Simulation summary

crystal & space group & system & functional & remark & total magnetic moment per atom [μB/atom] \\
\hline
tetragonal MnCoPtNi & P4mm, #99 & - & r2SCAN+rVV10 & - & 1.72 \\
AgMnO2 & P63/mmc & - & DFT (PBEsol) & - & 0.57 \\
hexagonal CrFeC2 & P-6m2, #187 & - & DFT (LDA) & - & 0.48 \\
tetragonal Cu2MnSnSe2S2 & P-42_1m, #113 & periodic 2/2 multilayer & DFT (PBEsol) & - & 0.60 \\
CoCl2 & - & ultrathin sheet, bilayer, one layer rotated by 180°, Cl over deeper-lying Cl & rev-vdW-DF2 & - & 1.00 \\
orthorhombic WVO4 & Pnc2, #30 & - & WC & - & 0.42 \\
Fe2CoNiB4 & Pm & 2 + 2 superlattice & DFT (LDA) & - & 0.16 \\
NiClBr & - & sheet & MS2 & - & 0.67 \\
tetragonal VCoCuAl & P4mm, #99 & - & DFT (PBE) & - & 0.17 \\
hexagonal CoIr & P-6m2, #187 & periodic 1/1 multilayer & DFT (r2SCAN) & not the ground state & 1.29 \\
Co2Cu2AlIn & P3m1 & 2 + 2 superlattice & DFT (PBE) & - & 0.41 \\
NiPtFe2 & P4/mmm & 1 + 1 superlattice & RPBE & - & 1.66 \\